First-principles data

Task: estimate the B2GP-PLYP-D3(BJ)//ωB97X-D3(BJ) result for the gas-phase DEA reaction RuF4 + e⁻ → RuF3⁻ + F (remark: not checked against measurements).
Answer: thermodynamic energy threshold E_thr at 0 K 0.43 eV

Q: What does rev-vdW-DF2 give for acetylacetone (enol) adsorbed on bare NiSi(010), in the setting Pnma, whose b is the shortest axis (adsorbed as the whole molecule, 0.89 per square nanometre) (remark: not checked against measurements; may include a relaxation of the slab itself; the thin slab distorts; the surface is metastable, as it has a lower form)?
A: The E_ads (negative for stable adsorption) is -2.06 eV.

Task: estimate the transition-state theory on ωB97M-V//r2SCAN+rVV10 result for the reaction O-[C3H9Si]* + Hf(NMe2)4 → O-Hf(NMe2)3* + [C3H9Si]NMe2 (Hf(NMe2)4 = tetrakis(dimethylamido)hafnium) at a full inhibitor layer of (dimethylamino)trimethylsilane (bound by SiMe3(NMe2) + H* → SiC3H9* + C2H7N; 3.9 per nm²) on amorphous Ta2O5 with 4.7 OH per 100 Å² of surface (1.27 nm² periodic slab, gas held at 10 Pa) (remark: not checked against measurements; from a constrained structure, not a true saddle; one patch of a glass that a learned potential made; the slab has a lower form; with estimated vibrations).
Answer: Arrhenius activation energy of the reaction from the adsorbed state at 250 °C 3.12 eV, log10 of the first-order rate constant for reaction of the adsorbed species, in s⁻¹, at 250 °C -21.6 and log10 of the reaction probability per surface collision at 250 °C -34.0

Task: estimate the r²SCAN result for the P21/c monoclinic phase of Hf0.5Zr0.5O2 with Y dopants on 12.5% of cation sites and W co-dopants on 6.25% (0 GPa, Hf13Zr13Y4W2O64 quasirandom supercell, single configuration) (remark: not checked against measurements).
Answer: average ion-clamped dielectric constant ε_∞ 4.74

Task: estimate the HSE06 result for V_O with added F near the a-HfO2/a-InGaZnO4 interface (a-InGaZnO4 side of interface 1, d = 2.4 Å) (remark: one site in one model; includes a wider rearrangement of the stack; not checked against measurements).
Answer: binding energy E_b referenced to an isolated F atom, positive for a bound state, with the defect charge unchanged at +1 5.48 eV

Q: What does scalar-relativistic r2SCAN give for the magnesium–calcium neutral-atom pair in isolation (pair energy minus the sum of the isolated-atom energies, lowest state found) (remark: not checked against measurements)?
A: The interatomic potential energy U(r) at r = 1.5 Å is 12.64 eV, the interatomic potential energy U(r) at r = 1.6 Å is 9.423 eV, the interatomic potential energy U(r) at r = 1.8 Å is 5.656 eV, the interatomic potential energy U(r) at r = 2 Å is 3.656 eV, the interatomic potential energy U(r) at r = 2.2 Å is 2.458 eV and the interatomic potential energy U(r) at r = 2.4 Å is 1.486 eV.

Q: What does rev-vdW-DF2 give for interstitial carbon within the layer of free-standing single-layer 1T-PtSe2 (remark: the same atoms are lower as another defect; such values missed their lab check)?
A: The ε(+/0) − E_v is 0.21 eV, the E_c − ε(+/0) is 1.09 eV, the absolute (+1/0) transition level (vacuum level = 0) is -5.65 eV, the ε(0/−) − E_v is 1.25 eV, the E_c − ε(0/−) is 0.05 eV and the absolute (0/-1) transition level (vacuum level = 0) is -4.61 eV.

Task: estimate the PBEsol result for a 6-atom Pt cluster on Al(111) (lowest form found, unreacted with the surface) (remark: the same calculation in r2SCAN+rVV10 missed its lab check; a larger cell may hold a lower, longer shape; rests on an intact structure that is metastable against reacting with the surface; the program warned about an electronic state; a cluster reacted with the surface in this method).
Answer: average binding energy per atom of the supported cluster, free-atom reference (positive = bound) 6.89 eV

Task: estimate the ωB97X-D3(BJ) result for gaseous WF5(NCO)⁻ (doublet, anion of: pentafluoro(isocyanato)tungsten).
Answer: zero-point energy correction 0.644 eV

Q: What does r2SCAN+rVV10//rev-vdW-DF2 give for the reaction Al(N(CH3)2)3* + NiCl2* → Al(N(CH3)2)3Cl* + NiCl* on Al/Ni-terminated NiAl(110) (remark: this method puts whole depositions too far uphill)?
A: The ΔE_rxn (species adsorbed separately) is 0.38 eV.

Q: What does r2SCAN+rVV10 give for the band of the bend of OH bonded to Si (mixed with the motion of the slab's own bonds; Si-O stretch of OH bonded to Si; the 2nd highest in wavenumber of 3 such; one mode per cell) at the reacting site before the step O-H* + Si(nPr)(OMe)3 → O-Si(nPr)(OMe)2* + MeOH on SiO2 (amorphous, surface OH: 4.1 nm⁻²) (cell covering 1.5 square nanometres) (remark: one small patch, and a learned potential made the glass; less sure, as it couples to atoms that were held)?
A: The fraction of the band's vibrational character from the assigned motion is 55 %.

Q: What does PBEsol + Boltzmann transport with a constant mean free path give for Hf2Zn in I4/mmm (r2SCAN-optimized geometry) (remark: not checked against measurements)?
A: The three-axis average of the transverse orbital MR at a field-mean free path product of 100 T nm is 0.79 %, the three-axis average of the transverse orbital MR at a field-mean free path product of 1000 T nm is 30 %, the orbital Δρ/ρ (B ∥ I, three-axis average, Bℓ = 100 T nm) is 0.44 % and the orbital Δρ/ρ (B ∥ I, three-axis average, Bℓ = 1000 T nm) is 19 %.

Task: estimate the PBEsol result for the band of the torsion of SH bonded to Zn (mixed with the torsion of SH2 bonded to Zn; the lower in wavenumber of 2 such; one mode per cell) on one-third dissociated H2S monolayer on zinc-blende ZnS(110) (one molecule per surface Zn, fragments SH and H) (cell covering 1.2 square nanometres).
Answer: harmonic wavenumber 452 1/cm

Task: estimate the LDA result for the P21/c monoclinic phase of ZrO2 with Al dopants on 3.12% of cation sites and Ta co-dopants on 3.12% (0 GPa, Zr30AlTaO64 quasirandom supercell, single configuration) (remark: not checked against measurements).
Answer: smallest of the three pseudocubic lattice parameters 5.070 Å, middle pseudocubic lattice parameter 5.154 Å and longest edge of the pseudocubic cell 5.239 Å

Q: What does harmonic transition-state theory on r2SCAN+rVV10//rev-vdW-DF2 give for the reaction Ti(CH3)Br3* + H* → TiBr3* + CH4* on Al-terminated γ-TiAl(110) (remark: the same calculation in rev-vdW-DF2 missed its lab check on barriers; the energy of spin polarization is rev-vdW-DF2's; a much lower path may exist; the slab's lower magnetic state isn't used)?
A: The base-10 logarithm of the per-site reverse rate constant in s⁻¹ at 300 °C and unit coverages is -0.5.

Task: estimate the RPBE//r2SCAN+rVV10 result for the removal of one surface atom as H2O(g) on HF/β-Ga2O3(010) (reconstructed, initially bare, HF coverage 10.2 nm⁻²) (simulation cell with a 1.37 nm² cross-section parallel to the surface) (remark: not checked against measurements; a rebuilt layer, which a real surface needn't reach; an upper bound).
Answer: ΔE_removal at the most favorable site found, with any ligands drawn from the surface 0.66 eV

Task: estimate the ωB97M-V//ωB97X-D3(BJ) result for the metathesis reaction MoO2F2 + SiH2Cl2 → MoH(O)2F + SiHCl2F in the gas phase (remark: not checked against measurements).
Answer: ΔH‡ (298 K, singlet path, vs. separated reactants) 64.8 kJ/mol

Task: estimate the ωB97M-V/SMD//B3LYP-D4 result for the first transition state in the aqueous cleavage of the Si-Si bond of Si(OH)3-SiH3 (a cluster model of silicon) by water (helped by F⁻) (3 further explicit waters, etchant at 1 mol/L, associative path; at this point: Si-O forms).
Answer: Si(central)–Si(leaving) Wiberg index 0.90, partial charge on the central Si from IAO population analysis 1.53 e, q_IAO(leaving Si) 0.29 e and Wiberg index of the developing Si···O bond 0.21

Q: What does r2SCAN molecular dynamics give for a PKA on the C sublattice of SiC in F-43m (184-atom simulation box at 0 K, one trajectory at recoil energy 18.8 eV, 4 bonded Si neighbours, knock-on direction tilted approx. 3° from [100] and 52° from the direction towards one of them, C atom 4.3 Å forward along the recoil axis and 0.2 Å off it)?
A: The recoil atom displacement after 23.91 fs is 2.53 Å, the recoil atom displacement after 37.59 fs is 2.96 Å, the recoil atom displacement after 53.7 fs is 3.22 Å, the recoil atom displacement after 82.95 fs is 3.59 Å, the recoil atom displacement after 120.18 fs is 3.99 Å and the recoil atom displacement after 181.91 fs is 3.66 Å.

Q: What does r2SCAN with semicore states give for an O atom (bonded to 1 In and 3 Zn at 1.92 to 2.07 Å) in low-density non-crystalline InGaZnO4 (mass density 5.24 g/cm³) (defect-free, melt-quenched sample 3) (remark: such values missed their lab check; a learned potential made the glass)?
A: The NQCC C_Q for ¹⁷O is 1.53 MHz.

Task: estimate the B2GP-PLYP-D3(BJ)//ωB97X-D3(BJ) result for the TaFCl + Cl channel of gas-phase TaFCl2 dissociation (remark: not checked against measurements; a ground state's spin is unsure).
Answer: bond dissociation energy D_0 4.91 eV

Q: What does PBEsol on HSE06 geometries give for the point defect Vac_{O} in rutile TiO2 in P4_2/mnm (charge 0, spin 1, about C1 symmetry, nucleus: Ti with 6 O at 1.98 to 2.05 Å, 5.45 Å from the atom with the most spin)?
A: The atomic spin population (Voronoi partitioning) is 0.399 electrons.

Task: estimate the r²SCAN result for Cu in Fm-3m (in tension along [110], other stresses relaxed).
Answer: ρv² of the slowest elastic wave at 6.2% elongation 8.1 GPa

Q: What does r²SCAN give for a Zn atom (bonded to 5 O; to 6 O without the defect; 2.54 Å from the defect) at an O vacancy (charge +2; the missing O was bonded to 1 In and 3 Zn; nearest metals Zn at 2.2 Å, In at 2.3 Å, Zn at 2.5 Å, Zn at 2.5 Å and Zn at 3.4 Å) in amorphous indium gallium zinc oxide with an atomic ratio of In:Ga:Zn = 3:1:2 (remark: not checked against measurements; a learned potential made the glass; without the cell's charged background, about 0.2 eV higher per unit of positive charge; with the core hole its sign may differ)?
A: The ΔE_B(Zn 1s, initial state) with respect to the pristine-film Zn average is 0.08 eV and the change in the atom's initial-state Zn 1s binding energy on introducing the defect is 0.42 eV.

Q: What does rev-vdW-DF2//r2SCAN+rVV10 give for the reaction Cl(g) → Cl(surface) on Ru(0001) + 7.9 Cl/nm² (adsorbed on the bare surface) (simulation cell with a 0.76 nm² cross-section parallel to the surface) (remark: r2SCAN+rVV10 missed its lab check)?
A: The average reaction energy from zero to this coverage is -3.65 eV.

Task: estimate the r²SCAN result for Si3N4 in P63/m (β-Si3N4-type structure, in shear on (01-10) along [2-1-10], other stresses relaxed).
Answer: energy increase ΔE relative to the unsheared crystal at 19.2% shear strain 146.7 meV/atom and energy increase ΔE relative to the unsheared crystal at 20.1% shear strain 159.4 meV/atom

Q: What does optB86b-vdW give for a 5-layer stack of WSe2 in AbA BaB CbC BaB AbA stacking (sites lettered from the bottom, anions in capitals) (remark: not checked against measurements)?
A: The calculated energy band gap is 1.1 eV.

Task: estimate the PW6B95-D3(BJ)//ωB97X-D3(BJ) result for the gas-phase silylation Al(CH3CH(CH3)O)(CH3)2 + SiH4 → Al(SiH3)(CH3)2 + CH3CH(CH3)OH (remark: not checked against measurements).
Answer: ΔH_rxn at 298 K 141.0 kJ/mol

Task: estimate the r2SCAN+rVV10//rev-vdW-DF2 result for NHN(ads) → N2(ads) + H(ads) on HfN(100) with mixed Hf/N termination (remark: not checked against measurements; the program warned about an electronic state).
Answer: ΔE_rxn (species adsorbed separately) -0.19 eV

Q: What does rev-vdW-DF2 give for CH3CH(CH3)N(ads) on Ni(111)?
A: The d(N_ads–Ni_surf), shortest is 1.83 Å, the intra-adsorbate C–C bond length is 1.53 Å and the internal C-N bond length of the adsorbate is 1.47 Å.

Q: What does r2SCAN+rVV10 give for monoclinic (P21/c) ZrO2 with Y on 6.25% of the cation sites, Gd on 6.25% of the cation sites and compensating vacancies on 3.12% of the O sites (stress-free, one quasi-random Zr28Y2Gd2O62 cell) (remark: not checked against measurements)?
A: The Hill-averaged bulk modulus is 180 GPa and the Hill-averaged shear modulus is 84 GPa.

Q: What does ωB97X-D3(BJ) give for gaseous GeCl3(OiPr) (name: trichloro(isopropoxy)germane)?
A: The ∠(Cl–Ge–O)_max is 111 deg.